First-principles data

[DFT (r2SCAN)] Rh₄PdPt₃ (space group C2/m): unsigned on-site spin magnetic moment (Rh, w/ SOC) = 0.00 μB
[DFT (r2SCAN)] NiRhIO₆ (space group P3̄1c): unsigned on-site spin magnetic moment (Ni, w/ SOC) = 1.67 μB
[r2SCAN+rVV10] Tl3UNp2Te6 (space group C2/m): unsigned on-site spin magnetic moment (U, w/ SOC) = 2.60 μB, unsigned on-site spin magnetic moment (Np, w/ SOC) = 3.72 μB, net spin magnetisation including spin-orbit coupling = 10.64 μB per formula unit
[DFT (r2SCAN)] Nb₁₄VSn (space group P4/mmm): unsigned on-site spin magnetic moment (V, w/ SOC) = 1.37 μB
[DFT (r2SCAN)] Tl₃PaF₇ (space group Cm): unsigned on-site spin magnetic moment (Pa, w/ SOC) = 0.70 μB, net spin magnetisation including spin-orbit coupling = 0.94 μB per formula unit
[DFT (r2SCAN)] Li2PaUO6 (space group R-3): unsigned on-site spin magnetic moment (U, w/ SOC) = 0.84 μB, net spin magnetisation including spin-orbit coupling = 0.94 μB per formula unit
[r2SCAN+U+rVV10] TlV₂Cl₈ (space group C2/m): unsigned on-site spin magnetic moment (V, w/ SOC) = 1.34 μB, net spin magnetisation including spin-orbit coupling = 3.00 μB per formula unit
[DFT (r2SCAN)] Ba₃LaPu₂O₉ (space group C2/m): unsigned on-site spin magnetic moment (Pu, w/ SOC) = 2.95 μB